DFT results

w-boron arsenide ((0001) biaxial strain, ε = -2.4%) was studied in MACE-MPA-0 (machine-learned potential), where its total energy per atom referenced to zero strain equals 17.57 meV/atom and its mean in-plane stress σ_∥ (positive = tensile) equals -8.696 GPa.

Within SevenNet-0 (machine-learned potential), Mo3CrN4 (P-6m2) (+0.8% biaxial strain in the (0001) plane) is found to have a total energy per atom referenced to zero strain of 2.114 meV/atom and a mean in-plane stress σ_∥ (positive = tensile) of 4.061 GPa.

MgCdZnO3 (P3m1) (-0.5% biaxial strain in the (0001) plane) was studied in PBEsol, where its total energy per atom referenced to zero strain equals 0.310 meV/atom and its mean in-plane stress σ_∥ (positive = tensile) equals -0.722 GPa.

rhombohedral K4ZnP2 (R-3m, no. 166) ([0001], [1-100] shear strain component = +1.5%) was studied in MACE-MPA-0 (machine-learned potential), where its total energy per atom referenced to zero strain equals 0.132 meV/atom and its τ_shear equals 0.083 GPa.

Within PET-MAD-S 1.6 (machine-learned potential), tetragonal Sr2TiNbO6 (P4/mmm, no. 123) (+2.4% [110] uniaxial strain) is found to have a total energy per atom referenced to zero strain of 5.332 meV/atom and an applied uniaxial stress (σ > 0 for tension) of 5.619 GPa.

Th2Co17 (R-3m) (+3% uniaxial strain along [11-20]) was studied in CHGNet 0.3.0 (machine-learned potential), where its total energy per atom referenced to zero strain equals 4.227 meV/atom and its applied uniaxial stress (σ > 0 for tension) equals 3.493 GPa.

Cs2TeI6 (Fm-3m) (+1.2% shear strain between [110] and [001]) was studied in PBEsol, where its total energy per atom referenced to zero strain equals 0.148 meV/atom and its τ_shear equals 0.092 GPa.

Within r2SCAN+rVV10, monoclinic Si3Ge3N8 (Cc, no. 9) ([001], [010] shear strain component = +1.8%) is found to have a total energy per atom referenced to zero strain of 1.337 meV/atom and a τ_shear of 2.095 GPa.

SnSiO4 (P2) (+2% biaxial strain in the (001) plane, other dimensions held) was studied in SevenNet-0 (machine-learned potential), where its total energy per atom referenced to zero strain equals 1.925 meV/atom and its mean in-plane stress σ_∥ (positive = tensile) equals 0.927 GPa.

cubic LiCrRu2 (Fm-3m, no. 225) (+1% equibiaxial strain in (001), other strain components zero) was studied in PET-MAD-S 1.6 (machine-learned potential), where its total energy per atom referenced to zero strain equals 3.601 meV/atom and its mean in-plane stress σ_∥ (positive = tensile) equals 4.731 GPa.

Within PET-OMat-S (machine-learned potential), hexagonal Hf5Ge3 (P63/mcm, no. 193) ((10-10) biaxial strain, ε = -1%) is found to have a total energy per atom referenced to zero strain of 2.816 meV/atom and a mean in-plane stress σ_∥ (positive = tensile) of -2.336 GPa.

Within GFN1-xTB (tight binding), rhombohedral Ga4AlP2As3 (R3m, no. 160) (+1% equibiaxial strain in (0001), other strain components zero) is found to have a total energy per atom referenced to zero strain of 2.146 meV/atom and a mean in-plane stress σ_∥ (positive = tensile) of 1.442 GPa.

Within PET-MAD-S 1.6+D3(BJ) (machine-learned potential), Ba2ZrTiO6 (Amm2) (+2% biaxial strain in the (100) plane, other dimensions held) is found to have a total energy per atom referenced to zero strain of 9.332 meV/atom and a mean in-plane stress σ_∥ (positive = tensile) of 5.078 GPa.

monoclinic GaAl3N4 (Pm, no. 6) (+2.25% equibiaxial strain in (001), other strain components zero) was studied in SevenNet-0 (machine-learned potential), where its total energy per atom referenced to zero strain equals 14.67 meV/atom and its mean in-plane stress σ_∥ (positive = tensile) equals 9.230 GPa.

trigonal HfSSe (P3m1, no. 156) (-3% [0001] uniaxial strain) was studied in PBE+D3(BJ), where its total energy per atom referenced to zero strain equals 3.476 meV/atom and its applied uniaxial stress (σ > 0 for tension) equals -1.640 GPa.

Within MACE-MPA-0 (machine-learned potential), monoclinic Ta2Nb2Mo2C3 (C2/m, no. 12) (+3% equibiaxial strain in (001), other strain components zero) is found to have a total energy per atom referenced to zero strain of 38.52 meV/atom and a mean in-plane stress σ_∥ (positive = tensile) of 13.86 GPa.